Calculated properties

We ran DFT (r2SCAN) on neutral V(P) (site 1 of 3) in ordered AlP0.5As0.5 (Pm) (24-atom host supercell, chemical potentials taken from the elemental phases) and found that its E_form is 4.60 eV. We ran PET-MAD-S 1.6 (machine-learned potential) on the (110) surface plane of rock-salt CdS (Fm-3m) (13.4 Å thick layer) and found that its γ_surf is 0.81 J m⁻². We ran DFT (PBEsol) on Al substituting for Ge in a sheet of GeGaSbTe4 (1 in 4) and found that its cell parameter a is 4.095 angstrom, its vertical distance between the top and bottom atoms is 10.52 angstrom, its average distance from the impurity site to the 3 nearest atoms is 2.722 angstrom and its relative variation of the area per atom is 0.308 %. When HfCoNiSi2 (I-4m2) is calculated with DFT (PBE), the cell parameter a is 3.737 angstrom, the lattice constant c is 9.706 angstrom, the density is 8.629 g/cm3, the mean nearest-neighbour (NN) spacing is 2.383 angstrom and the smallest interatomic separation is 2.258 angstrom. When ordered Al0.75In0.25P (P-43m) is calculated with CHGNet 0.3.0 (machine-learned potential), the polycrystalline transverse sound velocity is 2.132 km s⁻¹ and the θ_D from the mean sound velocity is 257.0 K. We ran rev-vdW-DF2 on a sheet of NbWS4 (Cm) (2 layers) and found that its average DOS within approximately ±0.2 eV of the Fermi level is 0.466 states/eV per atom. When neutral Zn(Mg) (site 2 of 3) in ordered Mg0.375Zn0.625O (Imm2) (32-atom host supercell, chemical potentials taken from the elemental phases) is calculated with MACE-MPA-0 (machine-learned potential), the E_form is 2.41 eV. When Cl(Se) in rock-salt PbSe (Fm-3m) (sublattice concentration 1/16) is calculated with PET-MAD-S 1.6 (machine-learned potential), the energy of substitution is -0.32 eV. We ran vdW-DF-cx on the (010) surface plane of Mg2Be4P3N (Cm) (5.3 Å thick layer) and found that its electron affinity χ is 4.15 eV. We ran RPBE on Bi(Sn) in a sheet of PtZrSnSe6 (sublattice concentration 1/4) and found that its work function is 5.60 eV. We ran DFT (PBEsol) on the (11-20) surface plane of Nb2C (P-3m1) (7.8 Å thick layer) (remark: doubtful: it includes the strain energy of another functional's geometry) and found that its γ_surf is 3.22 J m⁻². We ran DFT (PBE) on OsRhAl2 (Fm-3m) and found that its average DOS within approximately ±0.2 eV of the Fermi level is 0.308 states/eV per atom and its mean Fermi speed is 8.197 10⁵ m/s.